Simulation summary

Q: What does PBEsol give for a neutral sulfur-on-tellurium antisite defect (site 1 of 2) in ordered CdS0.25Te0.75 [P-4m2] (32-atom supercell, elemental reference states)?
A: The defect formation energy is -0.39 eV.

Task: estimate the r2SCAN result for a neutral Ni vacancy in Ba2RhNi [R3m] (28-atom cell).
Answer: average outward relaxation of the first-neighbor shell around the defect 0.259 Å and maximum host-atom displacement Δr_max 0.259 Å

Task: estimate the r2SCAN+rVV10 result for a neutral manganese-on-silicon antisite defect in MnFeSi2 [P4/mmm] (simulation box of 32 atoms).
Answer: electron spin polarization in an energy window around EF -29.57 %, net spin magnetisation per cell 7.912 μB and maximum spin magnetic moment on a single atom 2.636 μB

Task: estimate the PBEsol result for Cu2AgTaSSe3 [Cm].
Answer: longitudinal wave velocity of the polycrystalline aggregate 3.192 km/s, isotropic aggregate VS 1.817 km/s and Debye characteristic temperature from elastic data 210.2 K